Simulation summary

When an As vacancy with added F near the interface of Al2O3 on cation-terminated In0.5Ga0.5As(001) (7.9 Å into the In0.5Ga0.5As from interface 1, the upper cation-terminated (001) face of In0.5Ga0.5As against Al2O3) is calculated with r²SCAN (remark: one site in one model; one charge is only metastable; the same calculation in HSE06 missed its lab check), the trap energy E_T − E_V for the +2/+1 transition, with respect to the In0.5Ga0.5As valence band is 0.33 eV and the trap energy E_T − E_V for the +1/0 transition, with respect to the In0.5Ga0.5As valence band is -0.23 eV.